Calculated properties

## tetragonal Ir1 Pd2 Rh5 (I4/mmm)
r2SCAN results
states at the Fermi level: 1.28 per eV per atom

## HfNbAu6 (C2/m)
r2SCAN results
states at Fermi level with spin-orbit coupling: 0.52 per eV per atom

## Hf3RuIr2 (Cmmm), 99Ru Mössbauer spectrum
r2SCAN results
isomer shift against Ru metal (Ru): -0.13 mm/s
quadrupole coupling (Ru): -0.14 mm/s
field gradient Vzz (Ru): -1.78 ×10²¹ V/m²
field gradient's asymmetry (Ru): 0.07

## orthorhombic Mg1 S3 Zn2 (Cmc21)
r2SCAN results
mean electron mass: 0.24 m_e

## Sc3Ni2RuGa3 (P-62m)
r2SCAN results
volume: 15.7 Å³/atom

## orthorhombic Sn1 Sr6 Zn2 (Immm)
r2SCAN results
nearest neighbours (Zn–Zn): 2.50 Å
nearest neighbours (Sr–Zn): 3.27 Å
nearest neighbours (Sr–Sn): 3.52 Å

## cubic La1 Sr7 (Fm-3m)
r2SCAN results
energy of formation: 0.06 eV/atom

## Ga4Al5 (Cmmm)
r2SCAN results
field gradient Vzz (Ga): -2.17 ×10²¹ V/m²
field gradient's asymmetry (Ga): 0.35
quadrupole coupling size (Ga): 8.96 MHz
highest NQR line (Ga): 4.57 MHz